DFT results

Chlorine replacing arsenic in zinc-blende gallium(III) arsenide (charge +2, atom: As with 4 Ga at 2.41 to 2.48 Å, 4.1 Å from the defect) was studied in r²SCAN ΔSCF (remark: such values missed their lab check; one k-point can split like atoms by about 0.3 eV), where its binding-energy shift of the As 3d photoemission peak from its position in the defect-free material equals 0.54 eV, its As 3d BE shift due to initial-state effects, relative to the perfect lattice equals 0.54 eV and its final-state term of the As 3d CLS (referenced to the defect-free bulk) equals 0.00 eV.

A pair made of arsenic replacing silicon and boron replacing silicon in alpha-quartz silicon dioxide (P3221) (charge 0, atom: As with 4 O at 1.64 to 1.71 Å, part of the defect) was studied in HSE06 ΔSCF on r²SCAN geometries (remark: such values missed their lab check), where its As 3d XPS chemical shift vs. As on the Si site (q = +1) equals -1.54 eV.

Within HSE06 ΔSCF on r²SCAN geometries, a pair made of arsenic on a lattice site and a native carbon interstitial in diamond (carbon) (charge -1, atom: As with 5 C at 1.79 to 1.99 Å, part of the defect) (remark: such values missed their lab check) is found to have an As 3d XPS chemical shift vs. As on the C site (q = +1) of -3.18 eV.

Within r²SCAN ΔSCF, a pair made of arsenic on a lattice site and tellurium on a lattice site in diamond cubic silicon (Fd-3m) (charge +1, atom: As with 3 Si at 2.35 to 2.36 Å, part of the defect) (remark: such values missed their lab check; one k-point can split like atoms by about 0.3 eV) is found to have an As 3d XPS chemical shift vs. As on the Si site (q = +1) of -1.20 eV, an initial-state As 3d binding-energy shift with respect to the As_Si defect with charge +1 of -1.02 eV and a final-state contribution to the As 3d core-level shift relative to As on the Si site in charge state +1 of -0.18 eV.

A pair made of a vacancy on the arsenic sublattice and a vacancy on the indium sublattice in CuAu-I ordered GaInAs2 (In and Ga in alternate (001) planes (the real alloy is mostly random), charge 0, atom: As with 2 Ga at 2.44 to 2.46 Å and 1 In at 2.60 Å, 2.2 Å from the defect) was studied in PBEsol ΔSCF on r²SCAN geometries (remark: such values missed their lab check; one k-point can split like atoms by about 0.3 eV), where its binding-energy shift of the As 3d photoemission peak from its position in the defect-free material equals -0.54 eV.

An As atom (bonded to 2 Ga at 2.49 to 2.54 Å and 1 As at 2.53 Å; 0.8 Å into the GaAs from the interface) in a stack of Al2O3 on the As-terminated GaAs(001) surface was studied in r²SCAN ΔSCF on HSE06 geometries (remark: atoms' shifts narrowly missed their lab check; one small model of the interface), where its core-level shift (CLS) of As 3d from its mean binding energy at interior sites of the GaAs equals 0.19 eV.

Within PBEsol ΔSCF on HSE06 geometries, the mean line of the regular As atoms inside the In0.5Al0.5As in a stack of epitaxial In0.5Al0.5As on In0.5Ga0.5As(001) with no misfit strain relaxation (remark: one small model of the interface; the alloy is an ordered stand-in; includes this model's interface dipole) is found to have a core-level shift (CLS) of As 3d from its mean binding energy at interior sites of the In0.5Ga0.5As of -0.04 eV.

Within HSE06 ΔSCF, an As atom (bonded to 2 Ga at 2.40 to 2.50 Å and 2 In at 2.64 to 2.72 Å; 3.2 Å from the defect's centre; 4.0 Å into the In0.5Ga0.5As from the interface) at O on As's site with added H (charge +2; 3.0 Å into the In0.5Ga0.5As from the interface) in a stack of Al2O3 on the As-terminated In0.5Ga0.5As(001) surface (remark: atoms' shifts narrowly missed their lab check; one small model of the interface; the alloy is an ordered stand-in) is found to have a change in the same atom's As 3d binding energy on introducing the defect of 0.57 eV.

Within r²SCAN ΔSCF, Sn on B's site in cubic BAs (F-43m) (charge +1, atom: As with 3 B at 2.05 Å and 1 Sn at 2.43 Å, 2.4 Å from the defect) (remark: such values missed their lab check) is found to have a binding-energy shift of the As 3d photoemission peak from its position in the defect-free material of 0.45 eV, an As 3d BE shift due to initial-state effects, relative to the perfect lattice of 0.54 eV and a final-state term of the As 3d CLS (referenced to the defect-free bulk) of -0.09 eV.

A pair made of arsenic replacing germanium and a hydrogen interstitial defect in rutile germania (P42/mnm) (charge 0, atom: As with 6 O at 1.86 to 2.31 Å, part of the defect) was studied in PBEsol ΔSCF on r²SCAN geometries (remark: such values missed their lab check), where its As 3d XPS chemical shift vs. As on the Ge site (q = +1) equals -2.16 eV.